Computed values

rhombohedral Ge1 Si2 Sn1 (R3m, No. 160), strained +1.5% in shear between [11-20] and [0001] / DFT-PBEsol / DOS within ~0.2 eV of E_F 0.070 states/eV per atom / strain-induced change in total energy 0.624 meV atom⁻¹ / shear stress 0.563 GPa
monoclinic Ge1 In2 Na2 S6 (Cc, No. 9), under uniaxial strain of +2.25% in the [100] direction / DFT-PBE (remark: doubtful) / m_h* (harmonic average over directions) 1.339 m_0
defect chalcopyrite ZnGa2Te4 / DFT-PBEsol (remark: without LO-TO splitting) / top zone-centre optical mode 214 cm⁻¹
CdZnSSe (P3m1), -0.8% uniaxial strain along [0001] / DFT-r2SCAN (remark: without LO-TO splitting) / top zone-centre optical mode 283 cm⁻¹
cubic Cd1 In4 Mg1 O8 (F-43m, No. 216) / DFT-PBEsol / electron effective mass m* 0.20 m_0
orthorhombic Cu1 Hf2 Ni1 (Amm2, No. 38), (010)-plane biaxial strain: +0.8% / DFT-PBEsol / average volume per atom 16.2 Å³ per atom
orthorhombic O9 Pb3 Sn2 Zr1 (Cmmm, No. 65), in the Pb3ZrTi2O9 lattice / LAK / m_h* (harmonic average over directions) 0.587 m_0
cubic N4 V1 Zn4 (P-43m, No. 215), at 10 gigapascals / TPSS / calculated band-gap energy 0.00 eV
LiAgSiO3 (Pmm2) / MACE-MPA-0 (machine-learned potential) (remark: without LO-TO splitting) / top zone-centre optical mode 1068 cm⁻¹
orthorhombic Ge4 Hf1 Ta1 Zr2 (Pmmm, No. 47) / PET-OMAD-S (machine-learned potential) / average volume per atom 18.0 Å³ per atom
tetragonal Mg5 Se2 Te3 (I-4m2, No. 119) / PET-OMAD-S+D3(BJ) (machine-learned potential) / average volume per atom 29.2 Å³ per atom
trigonal Co2 Ge1 Ni2 Si1 (P3m1, No. 156) / DFT-PBE / net spin moment 0.07 μB per atom
orthorhombic Bi4 Cd1 Zn1 (F222, No. 22) / PET-OMat-S (machine-learned potential) / frequency of the lowest Γ-point optical mode (negative values denote imaginary frequencies) 12.17 cm⁻¹
Cd1 Cl2, two-dimensional (2D) nanosheet, ε_biax = +0.8% in plane / LAK / strain-induced change in total energy 0.371 meV atom⁻¹ / avg. in-plane σ_2D (tension > 0) 0.301 N/m
monoclinic Lu1 Mg8 Rb2 Sb8 Y1 (C2/m, No. 12), (001) plane strained biaxially by +2%, remaining dimensions unchanged / DFT-PBEsol / average nearest-neighbor distance 2.936 angstrom / shortest Mg nearest-neighbour distance 2.818 angstrom / maximum distance from Mg to its first-shell neighbors 3.363 angstrom
MgSiO3 (R32), +2.4% uniaxial strain along [1-100], other dimensions held / PBEsol+D3 (remark: doubtful) / m_h* (harmonic average over directions) 2.507 m_0